Task: estimate the DFT-PBEsol result for Ba3SrSnS5 (space group Cm) (remark: doubtful: the cell and its end members may not have kept one structure).
Answer: energy relative to the composition-weighted average of Sr₄SnS₅ and Ba₄SnS₅ in their I4/m forms 6.987 meV atom⁻¹